Simulation summary

According to r²SCAN, a (10-10)-oriented surface of hexagonal NbSiC2 in P6_3mc (11.0 Å film) has a work function of 3.89 eV.